Simulation summary

Formula; Space group; System; Theory; Computed band gap [eV]; experiment
La₄RuAg₂ intermetallic; C2/m; at 6 gigapascals; HSE; 0.00; -
LaCoGa6; P4/mmm; -; GGA-PBEsol; 0.00; -
CoNiP; P4/nmm; +3% biaxial strain in the (100) plane; GGA-PBEsol; 0.00; -
CO₂; P4₂/mnm; -; PBEsol0; 9.05; -
Hf₆Co₄Cu₅Au intermetallic; Amm2; -; GGA-PBEsol; 0.00; -
F; R-3m; at 6 gigapascals; DD-RSH-CAM; 11.94; -
HfMgO₇Si₂; C2; -; sX-LDA; 6.38; -
Pb₃SSeSnTe₂; Cm; -; HSE; 0.91; -
Cl₅FK₂Tc; I4mm; -; GGA-PBEsol; 0.00; -
CoNi₂InSb (cobalt nickel indium antimonide); P-6m2; -; HSE; 0.00; -
Ti₃Ta₅ intermetallic; P4/mmm; -; r2SCAN-L; 0.00; -
ScPt₂Cd intermetallic; P4/mmm; fixed ScPt₂Zn cell; HSE; 0.00; -
PdNi2InSb; P3m1; +2% biaxial strain in the (0001) plane; HSE; 0.00; -
Ag₄WO₅ (silver tungsten oxide); I4/m; +2% biaxial strain parallel to (001); HSE; 1.00; -
MgBeSi2As4; I-4; -3% biaxial strain in the (001) plane; DFT-LDA; 0.89; -
C₁₂H₁₂S₄; P2₁/c; at 2 gigapascals; HSE06+D3(BJ); 2.14; -
Ta3Ru2; R-3m; on the lattice of Mo3Ru2; HSE; 0.00; -
VSnS3Se; Ima2; +2% biaxial strain in the (001) plane; HSE03; 0.00; -
SnS2; R-3m; +2.4% uniaxial strain along [1-100], other dimensions held; r²SCAN; 1.50; unstrained SnS2 (CdI2 type, berndtite, P-3m1): band gap = 2.2 eV
BaYBi intermetallic; I4/mmm; -; HSE; 0.00; -
B1 GaP; -; -; HSE; 0.00; GaP (cubic, F-43m): band gap = 2.26 eV (300 K)
CsLaTe₂ (cesium lanthanum telluride); P6₃/mmc; fixed CsEuTe₂ cell; r²SCAN; 2.00; -
Sn₂PtS₆ (tin platinum sulfide); C2/m; -; vdW-DF-cx; 1.44; -
GeNO₂Sc; I2₁2₁2₁; fixed ScHfNO₂ cell; PBE0; 2.14; -
LaNi₂Al₂ intermetallic; P4/nmm; -; GGA-PBEsol; 0.00; -
O₂Si; I4₁/amd; under uniaxial strain of +1% in the [100] direction; DD-RSH-CAM; 11.80; unstrained O2Si (amorphous, fused silica): band gap = 9.0 eV (298 K)
Nb12WO33; C2; +1% biaxial strain in the (100) plane; HSE; 3.45; -
VNi; P4/mmm; -; PBEsol+DMFT; 0.00; -
BaZrSn₂O₇ (barium zirconium tin oxide); C2; -; AM05; 2.52; -
As₂Bi₃Ga₅; I-4m2; -; HSE; 0.00; -
TlSe-type InTe₂Tl; -; -; HSE06@PBE; 1.04; band gap = 0.86 eV (indirect)
NaFeF₃ (sodium iron fluoride); Cmcm; under uniaxial strain of -1% in the [010] direction; DFT-LDA; 0.00; -